Computed values

- CoPdGe (Cmcm), no spin: DFT-r2SCAN density 9.90 g/cm³, cohesive energy 4.29 eV/atom, states at Fermi level 1.03 per eV per atom
- cobalt pyroarsenate (Co2As2O7) (P3, No. 143): r2SCAN+U density 4.09 g/cm³, energy above competing phases 127 meV/atom
- Mn2AlC (P63/mmc): DFT-r2SCAN density 5.47 g/cm³, energy above competing phases -6 meV/atom, cohesive energy 4.62 eV/atom, states at Fermi level 0.33 per eV per atom
- Ta2VN5 (P6_3/mmc, No. 194): DFT-r2SCAN density 9.36 g/cm³, energy above competing phases 306 meV/atom, cohesive energy 6.45 eV/atom, states at Fermi level 0.15 per eV per atom
- ZnSn2SiO5 (P2_1/c, No. 14): r2SCAN+rVV10 density 4.92 g/cm³, energy above competing phases 103 meV/atom, cohesive energy 5.02 eV/atom
- AlSi3N5 (P21/c): DFT-r2SCAN density 3.13 g/cm³, energy above competing phases 50 meV/atom, cohesive energy 5.93 eV/atom
- ordered MnSn0.5Ge0.5 (Pmmn, No. 59): DFT-r2SCAN density 6.82 g/cm³, energy above competing phases 75 meV/atom, cohesive energy 3.46 eV/atom, states at Fermi level 0.31 per eV per atom
- Ni3GeO5 (P2_1, No. 4): r2SCAN+U density 5.40 g/cm³, energy above competing phases 167 meV/atom